Calculated properties

When Ga6Al2N7P in P3m1 is calculated with DFT (LDA), the DOS near EF (about ±0.4 eV) is 0.052 states/eV per atom. We ran DFT (PBEsol) on Al substituting for Ge in Mo2GeSi3 in P4mm (1 in 4) and found that its DOS near EF (about ±0.4 eV) is 0.223 states/eV per atom. We ran hybrid DFT (HSE06) on a Ge atom occupying an Al lattice site (next to 6 Al and 6 Ti) in Ti₂Al₃ in P4/m, #83 (1 in 24) and found that its DOS near EF (about ±0.4 eV) is 0.410 states/eV per atom. We ran DFT (r2SCAN) on a Ta atom occupying a Zr lattice site (next to 2 C and 4 N) in Hf₃Zr₃CN₃ in P1, #1 (1 in 9) (remark: doubtful: the cells may differ in a second way, such as a distortion that only some of them made, so their differences needn't come from the stated change) and found that its DOS near EF (about ±0.4 eV) is 0.576 states/eV per atom. We ran hybrid DFT (HSE06) on a neutral Sb-site vacancy in ZrRh₈Sb₂ in Immm, #71 (33-atom cell) and found that its DOS near EF (about ±0.4 eV) is 0.580 states/eV per atom. When a Cd atom occupying an Au lattice site in Ni₂AuSn₄ in R3̄m, #166 (1 in 4) is calculated with DFT (r2SCAN), the DOS near EF (about ±0.4 eV) is 0.367 states/eV per atom. We ran DFT (r2SCAN) on a neutral Bi-site vacancy in Ti₅InBi₂ in C2/c, #15 (32-atom cell) and found that its DOS near EF (about ±0.4 eV) is 0.978 states/eV per atom. When Ti6PdAu in Pm-3 is calculated with TM, the DOS near EF (about ±0.4 eV) is 1.227 states/eV per atom. When Ta₃Nb₄Mo in Im3̄m, #229 is calculated with HSE12+SOC, the DOS near EF (about ±0.4 eV) is 0.983 states/eV per atom and the energy of mixing ΔE_mix (reference states: Ta₃Mo₅ and Ta₃Nb₅, both in space group Im3̄m) is 28.82 meV/atom. When V₆IrAl in Pm3̄, #200 is calculated with MS0, the DOS near EF (about ±0.4 eV) is 0.846 states/eV per atom. When neutral antisite Cu on the Zn sublattice (next to 7 Cu and 1 Ni) in NiCu₂Zn₃ in P3̄m1, #164 (36-atom cell) is calculated with DFT (LDA), the DOS near EF (about ±0.4 eV) is 0.355 states/eV per atom. We ran DFT (r2SCAN) on Zr₄O in R3̄, #148 and found that its DOS near EF (about ±0.4 eV) is 0.611 states/eV per atom. We ran HSE12 on neutral antisite La on the Fe sublattice (7-fold site) in LaFe₃Ge₂ in P6₃/mmc, #194 (36-atom cell) and found that its DOS near EF (about ±0.4 eV) is 0.325 states/eV per atom, its spin polarisation in the vicinity of the Fermi level is -9.49 % and its maximum local spin moment is 3.117 μB. We ran DFT (r2SCAN) on Ba₂GaTe₄ in P2₁/m, #11 (remark: doubtful: the k-mesh, or the interpolation on it, may be too coarse) and found that its DOS near EF (about ±0.4 eV) is 0.031 states/eV per atom. When TaMoS2Se2 in P3m1 is calculated with TASK, the DOS near EF (about ±0.4 eV) is 0.320 states/eV per atom. When an Au atom occupying a Ni lattice site (next to 3 Al, 7 Ni and 2 Zn) in Ni₄ZnAl in C2/m, #12 (1 in 24) is calculated with DFT (r2SCAN), the DOS near EF (about ±0.4 eV) is 0.967 states/eV per atom. When BaPd5 in P6/mmm is calculated with DFT (r2SCAN), the DOS near EF (about ±0.4 eV) is 0.826 states/eV per atom. We ran DFT (PBEsol) on a neutral Ir-on-Y antisite in Y3Ir2In4 in P-6 (27-atom cell) and found that its DOS near EF (about ±0.4 eV) is 0.536 states/eV per atom. We ran DFT (PBEsol) on Mn₂Ga₂Ge in P3̄m1, #164 and found that its DOS near EF (about ±0.4 eV) is 0.611 states/eV per atom, its spin polarisation in the vicinity of the Fermi level is 17.33 % and its maximum local spin moment is 1.936 μB. When Sn₂ReWS₆Se₂ in Cm, #8 is calculated with BEEF-vdW, the DOS near EF (about ±0.4 eV) is 0.353 states/eV per atom and the energy of mixing ΔE_mix (reference states: SnWS₃Se and SnReS₃Se, both in space group C2/m) is 0.410 meV/atom. We ran LAK on neutral antisite Ti on the Ta sublattice (site 2 of 2) in TiTa₂NbC₄ in R3m, #160 (32-atom cell) and found that its DOS near EF (about ±0.4 eV) is 0.306 states/eV per atom. When a Br atom occupying a N lattice site (site 1 of 2) in β-Ta₂N (1 in 9) is calculated with DFT (r2SCAN), the DOS near EF (about ±0.4 eV) is 0.496 states/eV per atom. When a neutral Mo-on-Ti antisite (site 2 of 2) in Ti2MoAl5 in P4/mmm (32-atom cell) is calculated with DFT (PBEsol), the DOS near EF (about ±0.4 eV) is 0.675 states/eV per atom. When a Ni atom occupying a Rh lattice site (site 2 of 2) in NbRh in Pmma, #51 (1 in 12) is calculated with DFT (PBEsol) (remark: doubtful: the average over energy may be far from the value at the Fermi level itself, and can even change the other way), the DOS near EF (about ±0.4 eV) is 0.872 states/eV per atom.